First-principles data

AlIn3NP3 (No. 160), neutral vacancy on the P sublattice (site 2 of 6), 48-atom simulation cell, with respect to the elemental phases by HSE06 hybrid DFT (remark: doubtful: it includes the strain energy of another functional's geometry) → formation energy 4.0 eV
O6Ti2V (No. 136) by HSE03 (remark: doubtful) → calculated largest Eg near the Fermi energy 1.943 eV
RuS (No. 129), two-dimensional structure, 1-layer by optB88-vdW (remark: doubtful: it includes the strain energy of another functional's geometry) → E_f -0.3 eV/atom
Al5Ni2RhRu2 (No. 99), (110) facet, d_slab = 8.4 Å by HSE06 hybrid DFT → calculated bandgap energy 0.0 eV
CuNi (No. 166), neutral interstitial H atom, nickel-rich, 36 atoms/cell by PET-OMat-S (machine-learned potential) → formation energy -0.1 eV
MoW (No. 227), (111) facet, d_slab = 3.6 Å by r2SCAN meta-GGA → density of states N(E) averaged over approximately EF ± 0.2 eV 1.934 states/eV per atom
Co2NiRu (No. 160), (11-20) facet, d_slab = 3.8 Å by GGA-PBEsol → mean NN distance 2.332 Å, film thickness (nucleus to nucleus) 2.418 Å, minimum interatomic distance 2.217 Å
C3Ge2Si4Sn (No. 44), two-dimensional structure, 1-layer by DFT-LDA (remark: doubtful) → vacuum work function 4.4 eV
In2NZr4 (No. 141), (110) facet, d_slab = 7.8 Å by DFT-LDA (remark: doubtful: it includes the strain energy of another functional's geometry) → γ_surf 2.1 J/m2
Ga2Ti5Zn (No. 139), (100) facet, d_slab = 4.0 Å by DFT-LDA → vacuum work function 3.6 eV
Hf3Zr2Se6Te4 (P3m1) by rVV10 → density of states N(E) averaged over approximately EF ± 0.4 eV 0.260 states/eV per atom
HSe2Ta (No. 160), neutral vacancy on the Ta sublattice, 28-atom simulation cell, with respect to the elemental phases by rev-vdW-DF2 (remark: doubtful) → formation energy 7.3 eV
Ni7GaAs2 (I4/mmm), Al substituting for As, 1 in 10 by HSE06 hybrid DFT → density of states N(E) averaged over approximately EF ± 0.4 eV 0.283 states/eV per atom
Al3As2GaIn2P4 (No. 5) by GGA-PBEsol → Vickers hardness (empirical model) 5.819 GPa, polycrystalline longitudinal sound velocity 5.626 km/s, shear sound speed (polycrystalline) 3.111 km/s, θD^el 364.3 K
Al2Cu3Ti (No. 194), (10-10) facet, d_slab = 7.1 Å by DFT-LDA (remark: doubtful: it includes the strain energy of another functional's geometry) → γ_surf 2.1 J/m2
Mg2SSe4Zn3 (No. 160), (11-20) facet, d_slab = 6.0 Å by r2SCAN meta-GGA → mean NN distance 2.400 Å, film thickness (nucleus to nucleus) 4.506 Å, minimum interatomic distance 2.256 Å
Al12Ni (No. 204), neutral vacancy on the Ni sublattice, 52 atoms/cell by rev-vdW-DF2 → density of states N(E) averaged over approximately EF ± 0.4 eV 0.396 states/eV per atom
K2CdCl4 (C2/m), (100) surface, 5.7 Å film by optB88-vdW → E_vac − E_CBM 2.4 eV
N3O2Ti8 (No. 12) by DFT-LDA (remark: doubtful: it includes the strain energy of another functional's geometry) → E_f -2.2 eV/atom
Nb10Ga6C (P-31m), Si substituting for Ga, 1 in 12 by r2SCAN meta-GGA → a-axis length 7.734 Å, cell length c 5.257 Å, mean distance between the dopant and its 12 nearest neighbours 2.842 Å, ΔV/V (per-atom volumes) -0.393 %
Ag12InSn2 (I4/m) by PET-OMat-S (machine-learned potential) → θD^el 163.7 K
Sn4PtS8Se2 (P3m1) by PET-MAD-S 1.6+D3(BJ) (machine-learned potential) → elastic stiffness coefficient c44 12.63 GPa, ν (Hill average) 0.261
Li2N5Ta3 (No. 12), (110) facet, d_slab = 7.7 Å by PET-MAD-S 1.6 (machine-learned potential) → γ_surf 1.5 J/m2
Hf2NbS8Sn (No. 10) by rev-vdW-DF2 → density of states N(E) averaged over approximately EF ± 0.4 eV 0.273 states/eV per atom